Calculated properties

We ran hybrid DFT (HSE06) on a Cd atom occupying a Nb lattice site in double perovskite strontium aluminum niobate (1 in 4) (remark: doubtful: it includes the strain energy of another functional's geometry) and found that its substitution energy is 14.32 eV.

When the (11-20) surface plane of BrEu2P (space group R-3m, No. 166) (8.4 Å film) is calculated with PET-OMat-S (machine-learned potential), the surface energy is 0.63 J/m².

When an As atom occupying a C lattice site in Br2CY2 (space group R-3m, No. 166) (1 in 7) is calculated with HSE12, the theoretical widest gap near the Fermi level is 1.692 eV and the theoretical gap between filled and empty levels is 0.000 eV.

When ScCu5Ga6Si (space group Cm) (close pair) is calculated with hybrid DFT (HSE06) (remark: doubtful: it includes the strain energy of another functional's geometry), the interaction energy of the pair (negative for attraction) is 0.118 eV.

We ran hybrid DFT (HSE06) on P substituting for N (site 5 of 5) in Sc3In3Ga2N8 (space group C2/m) (1 in 24) (remark: doubtful: it includes the strain energy of another functional's geometry) and found that its substitution energy is 2.35 eV.

When the (11-20) surface plane of Cl6CrNaTl2 (space group P-3m1, No. 164) (13.8 Å film) is calculated with vdW-DF (remark: doubtful: it includes the strain energy of another functional's geometry), the surface energy is 0.23 J/m².

We ran DFT (r2SCAN) on Ti2V5W5 (space group P3m1) and found that its lattice constant a is 4.368 Å and its lattice constant c is 10.78 Å.

When a Cu atom occupying an Ag lattice site in Ag2Au4Pd5 (space group P-1, No. 2) (1 in 6) is calculated with DFT (LDA) (remark: doubtful: it includes the strain energy of another functional's geometry), the substitution energy is 0.07 eV.

When a sheet of GaAlSe3 (space group Cmc21) (1 layer) is calculated with rVV10, the cleavage energy is 0.35 J/m².

We ran N12 on a neutral O vacancy defect (6-fold site) in NbO8Sr6 (space group Fm-3m, No. 225) (30-atom cell) and found that its density of states within about 0.4 eV of the Fermi level is 0.390 states/eV per atom.

When the (11-20) surface plane of C2HfTaV (space group R3m, No. 160) (7.8 Å film) is calculated with hybrid DFT (HSE06), the theoretical band gap is 0.00 eV.

We ran DFT (r2SCAN) on a Zr atom occupying a Hf lattice site (14-fold site) in Ga2Hf6Ni (space group P-62m, No. 189) (16.7% Zr) and found that its density of states within about 0.4 eV of the Fermi level is 0.898 states/eV per atom.

When Mg2Pt3Si (space group R-3m) is calculated with DFT-PBEsol, the density of states within about 0.4 eV of the Fermi level is 0.264 states/eV per atom.

We ran DFT (LDA) on the neutral Ba self-interstitial in AuBa2P (space group R-3m, No. 166) (28-atom cell) and found that its theoretical widest gap near the Fermi level is 0.413 eV and its theoretical gap between filled and empty levels is 0.070 eV.

We ran HSE06+D3(BJ) on a Sb atom occupying an As lattice site in AsInS3 (space group Pnma, No. 62) (1 in 8) (remark: doubtful: it includes the strain energy of another functional's geometry) and found that its substitution energy is -0.65 eV.

When Zr substituting for Hf (site 1 of 2) in Hf2GeSiO8 (space group Cmm2) (1 in 8) is calculated with DFT-PBEsol, the theoretical widest gap near the Fermi level is 2.704 eV and the theoretical gap between filled and empty levels is 2.704 eV.